- R-3m CdCN2(01-12) on P-3m1 SrZn2P2(0001): r²SCAN+rVV10 work of separation 0.811 J/m², shortest distance across 2.06 Å, interface dipole -0.289 eV
- tetragonal CuGaS$_{2}$(110)/cubic CdTe(110) junction: r²SCAN+rVV10 work of separation 0.298 J/m², shortest distance across 2.59 Å, interface dipole 0.357 eV
- Pt(111)/BiOCl(001): r²SCAN+rVV10 (remark: this method failed a lab check: a work of adhesion's change between two substrates) work of separation 0.490 J/m², work of adhesion (at most twice the metal's surface energy) 0.487 J/m², contact angle 140 degrees
- orthorhombic Nb$_{2}$B$_{3}$(111)/cubic BaF$_{2}$(111) junction, fit 2: r²SCAN+rVV10 (remark: this method failed a lab check: work of separation) work of separation 0.898 J/m²